Computed values

formula & space group & theory & result \\
\hline
Zr5Si3C & P63/mcm & DFT (r2SCAN) & formation energy -0.93 eV per atom \\
K2Te & Fm-3m & DFT (r2SCAN) & electronic permittivity by r2SCAN 3.24 \\